Simulation summary

[r²SCAN] baddeleyite-type HfO2, hafnium-site strontium adjacent to an interstitial hydrogen atom (Sr(Hf)–H(i)), total magnetic moment 0 μB for q = +1 and 1 μB for q = 0 (remark: one charge is never the lowest (negative U); the carrier changes its orbital on the way; from an extrapolated curve; such barriers missed their lab check, and real ones can be far lower): Eb,n (classical, CC diagram, q = +1 before capture) = 0.03 eV, non-radiative electron-capture barrier by Marcus theory, starting from charge state +1 = 0.01 eV